Simulation summary

[DFT-r2SCAN] BeCu2Li3 (space group P-3m1): E_f = 0.05 eV per atom
[r2SCAN+rVV10] BaBe2Cl6 (space group C2): E_f = -2.13 eV per atom